Task: estimate the r2SCAN molecular dynamics result for the recoil ejection of Si(OH) from the surface of a-Si₂N₂O with surface densities of 1.7 NH₂, 3.4 OH and 3.4 NH per nm² (simulated at 0 K in a 1.18 nm² cell, one trajectory: Si(OH) (1 Si-O and 2 Si-N bonds to the surface, Si 2.26 Å below the highest atom) kicked as a whole along the outward normal with 21.47 eV, the departing fragment being the kicked atoms plus any ligands held on them, less any that have broken away) (remark: a learned potential made the glass).
Answer: Δz_frag at t = 5.66 fs 0.53 Å, Δz_frag at t = 11.49 fs 1.02 Å, Δz_frag at t = 18.41 fs 1.51 Å, Δz_frag at t = 27.08 fs 2.01 Å, Δz_frag at t = 37.86 fs 2.51 Å and Δz_frag at t = 51.86 fs 3.03 Å

Task: estimate the ωB97X-D3(BJ) result for the reactant complex of the gas-phase ligand exchange Mo((CH3)3CN)2(N(CH3)2)2 + BH3 → MoH((CH3)3CN)2(N(CH3)2) + BH2N(CH3)2 (2S+1 = 1).
Answer: r_B–N (bond formed during the reaction) 1.56 Å and Mayer bond order of the new B–N bond made by the reaction 0.84

Task: estimate the r2SCAN result for a pair made of a Mg dopant on a Hf site and a Si dopant on a Hf site (Mg(Hf)–Si(Hf)) in ordered Hf₀.₅Zr₀.₅O₂ [Pc] (ferroelectric orthorhombic phase with alternating (001) planes of Hf and Zr, q = -2).
Answer: QTAIM charge of a single O atom 4.0 Å away from the defect centre -1.38 e and QTAIM charge of a single O atom 4.4 Å away from the defect centre -1.35 e

Task: estimate the ωB97X-D3(BJ) result for the formation of CH₃B(CH₃)GeH₂CH₃ from B(CH₃)₃ and GeH₂ via gas-phase insertion.
Answer: length of the first reactant's boron–carbon bond undergoing reaction 1.58 Å, BO_Mayer(B–C) of the reacting bond in reactant 1 1.19 and B partial charge in the first reactant (Hirshfeld scheme) 0.20 e

Task: estimate the r2SCAN+rVV10 result for the band of the antisymmetric Si-C stretch of CH3 bonded to Si (mixed with the rock of CH3 bonded to Si; the lower in wavenumber of 2 such; one mode per cell) at the reacting site after the step SiMe2(NMe2)2 → SiMe2(NMe2)* + NMe2* on clean α-Al₂O₃(0001) surface (lateral cell size 1.4 nm²) (remark: such values missed their lab check in r2SCAN+rVV10; other bonds also changed, which the equation doesn't show; the product may have lower forms).
Answer: harmonic wavenumber 698 cm⁻¹

Q: What does PBEsol on HSE06 geometries give for a Zn dopant on a La site (Zn(La)) in A-type La₂O₃ (charge 0, spin 1/2, about Cs symmetry, nucleus: La with 7 O at 2.31 to 2.70 Å, 2.7 Å from the atom with the most spin) (remark: a lower, rearranged state exists; the isotropic part lacks core polarization)?
A: The isotropic part of the ¹³⁹La hyperfine tensor is -20.9 MHz and the anisotropic ¹³⁹La hyperfine coupling constant b (A∥ = a + 2b) is 20.9 MHz.

Q: What does B3LYP-D4/C-PCM give for the third intermediate in the aqueous cleavage of the Ti-N bond of Ti(NH2)3-NHTi(NH2)3 (a cluster model of a nitrogen-rich nitride of Ti) by H2O2 (keeping its O-O bond) (3 further explicit waters, etchant at 1 mol/L, a path on which the metal first binds the new group; at this point: with the bond whole and a new group other than water on the metal)?
A: The distance between the central Ti and the leaving N is 2.222 Å.

Task: estimate the r2SCAN result for B dopant at the coincidence-matched Ru(0001)–Ti(0001) heterointerface (most open Ru lattice site, one substitutional solute per 1.01 nm² of interface, 16:13 surface-cell coincidence, 13.9° rotation between lattices, Ti strain 2.2% / 2.2%) (remark: not checked against measurements; an idealized interface, with no sites tried inside the Ti).
Answer: E_seg vs. interstitial solute in bulk Ru (E_seg < 0: segregation favored) -0.88 eV